Crystal	Space group	System	Method	Remark	Result
ZnHf3P	Cmcm	-	GAM	doubtful: it relaxed to a cell whose proportions differ from the given one's by over 8%	computed band-gap energy 0.00 eV
Al3CuTi2	P6_3/mmc	-	SevenNet-0 (machine-learned potential)	-	arithmetic mean of the Voigt and Reuss shear moduli 49.37 GPa; Young's modulus (Voigt–Reuss–Hill average) 130.4 GPa; c11 201.2 GPa; c12 91.62 GPa; c13 82.34 GPa; c33 181.5 GPa
Ta2WMoN4	P2/m	V substituting for Ta (site 2 of 2), 1 in 8	r2SCAN+SOC	-	D(E) averaged from about 0.4 eV below to about 0.4 eV above EF 0.400 states/eV per atom
Al5Co2	P6_3/mmc	Pt replacing Co (12-fold site), substitution level 1/8	revTPSS	-	D(E) averaged from about 0.4 eV below to about 0.4 eV above EF 0.272 states/eV per atom
AlPdZr2	P4/mmm	(110) face, 10.6 Å thick layer	r2SCAN+D3(BJ)	-	D(E) averaged from about 0.2 eV below to about 0.2 eV above EF 0.702 states/eV per atom
γ-Nb4N3	I4/mmm	Pb substituting for Nb (5-fold site), 25% Pb	WC	-	D(E) averaged from about 0.4 eV below to about 0.4 eV above EF 0.363 states/eV per atom
Zn4PdSc	F-43m	neutral Sc vacancy, 24-atom supercell	r2SCAN	-	average displacement of first-nearest-neighbor atoms away from the defect site 0.001 Å; maximum host-atom displacement Δr_max 0.125 Å
Sc5ZrIn4	P4/mmm	-	HSE12s	-	D(E) averaged from about 0.2 eV below to about 0.2 eV above EF 0.662 states/eV per atom
Co3Mo4	P6/mmm	-	HISS	-	D(E) averaged from about 0.4 eV below to about 0.4 eV above EF 0.542 states/eV per atom
ordered Cs0.5Rb0.5S	Imm2	Se replacing S, 6.25% Se doping	r2SCAN+rVV10	-	computed largest Eg near the Fermi energy 1.895 eV; computed E_gap (HOMO-LUMO) 1.895 eV
AlGa2CrO6	R3	Pt replacing Cr, substitution level 1/4	r2SCAN+rVV10	-	substitutional energy 6.78 eV
Pb2FeLiO6	-	(010) thin film, film thickness ~8 Å, plane indexed on the ordered lattice	LDA	not the ground state	magnetic moment per atom 0.34 μ_B/atom
BeTe	R-3m	As replacing Te, substitution level 1/26	TM	doubtful: it includes the strain energy of another functional's geometry	substitutional energy 0.83 eV
Ni3RuY4	P4/mmm	neutral Ni vacancy (site 1 of 2), 32-atom supercell	HISS	-	D(E) averaged from about 0.4 eV below to about 0.4 eV above EF 0.451 states/eV per atom
SnZnCu2S4	I-4	Re replacing Cu (site 2 of 2), substitution level 1/8	r2SCAN	-	lattice parameter a 5.511 Å; lattice parameter c 10.71 Å; ⟨d⟩ from the doped site to its 4 NNs 2.232 Å; lattice volume change on a per-atom basis 2.542 %
Ba2Cu4SnSb3	P-4m2	-	SCAN+rVV10	-	D(E) averaged from about 0.4 eV below to about 0.4 eV above EF 0.331 states/eV per atom